According to HSE, the Pb₃S₄SeSn₂ (100) surface (I4mm, #107) (film 8.3 angstroms in thickness) (remark: doubtful: the cells may differ in a second way, such as a distortion that only some of them made, so their differences needn't come from the stated change) has a computed bandgap energy of 1.50 eV. According to GGA-PBEsol, NbRb₃S₂Te₂ (Fmm2, #42) has a computed bandgap energy of 1.49 eV. At the LDA level, the (010) surface of Ge3Si (Pmc21) (6.9 Å film, hydrogen-capped) shows a computed bandgap energy of 0.93 eV. At the HSEsol level, a (010)-oriented film of BCo₂Fe (~10 Å thick) shows a computed bandgap energy of 0.00 eV.